PBEsol on HSE06 geometries run on diamond (C), (C_i–C_i) defect complex, charge -1, spin 1/2, about C1 symmetry, nucleus: C with 3 C at 1.28 to 1.41 Å, part of the defect, 2.36 Å from the atom with the most spin finished: ¹³C isotropic hyperfine parameter a_iso = 4.29 MHz, ¹³C anisotropic hyperfine parameter b (A∥ = a + 2b) = 0.66 MHz, site spin magnetisation (Voronoi-cell integration) = 0.006 electrons
HSE06 run on 4H-SiC (space group P6_3mc), C_i center, 4H polytype, charge -1, spin 1/2, about Cs symmetry, nucleus: C with 4 Si at 1.82 to 1.92 Å, 3.7 Å from the atom with the most spin, mean of 2 alike finished: ¹³C isotropic hyperfine parameter a_iso = 10.4 MHz, ¹³C anisotropic hyperfine parameter b (A∥ = a + 2b) = 1.98 MHz, site spin magnetisation (Voronoi-cell integration) = 0.018 electrons, s contribution to the site's PAW-sphere spin magnetisation = 0.002 electrons, p-projected spin magnetization within the atom's PAW sphere = 0.008 electrons
DD-PBE0 on HSE06 geometries run on zinc-blende SiGe (space group F-43m), C on Si's site next to a vacancy of Si, an ordered alloy, charge +1, spin 1/2, about Cs symmetry, nucleus: C with 4 Ge at 2.07 to 2.09 Å, part of the defect, 2.07 Å from the atom with the most spin (remark: sensitive to the k-mesh) finished: ¹³C isotropic hyperfine parameter a_iso = 26.1 MHz, ¹³C anisotropic hyperfine parameter b (A∥ = a + 2b) = 4.96 MHz, site spin magnetisation (Voronoi-cell integration) = 0.055 electrons
PBEsol on HSE06 geometries run on β-Si3N4 (space group P6_3/m), (C_Si–C_Si) defect complex, charge +1, spin 1/2, about Cs symmetry, nucleus: C with 4 N at 1.46 to 1.53 Å, part of the defect, 1.46 Å from the atom with the most spin finished: ¹³C isotropic hyperfine parameter a_iso = -22.9 MHz, ¹³C anisotropic hyperfine parameter b (A∥ = a + 2b) = 1.72 MHz, site spin magnetisation (Voronoi-cell integration) = -0.004 electrons
HSE06 run on diamond cubic Si (space group Fd-3m), Ge on Si's site next to interstitial C, charge -1, spin 1/2, about Cs symmetry, nucleus: C with 3 Si at 1.76 to 1.80 Å, part of the defect, 1.76 Å from the atom with the most spin (remark: rough, as it's sensitive to the k-mesh) finished: ¹³C isotropic hyperfine parameter a_iso = 5.09 MHz, ¹³C anisotropic hyperfine parameter b (A∥ = a + 2b) = 1.96 MHz
r2SCAN on HSE06 geometries run on α-quartz SiO2 (space group P3221), interstitial C, charge -1, spin 1/2, about C1 symmetry, nucleus: C with 1 O at 1.33 Å and 2 Si at 1.81 Å, part of the defect and with the most spin (remark: in a test radical the isotropic part was over 25% off the all-electron value) finished: ¹³C isotropic hyperfine parameter a_iso = 80.6 MHz, ¹³C anisotropic hyperfine parameter b (A∥ = a + 2b) = 58.5 MHz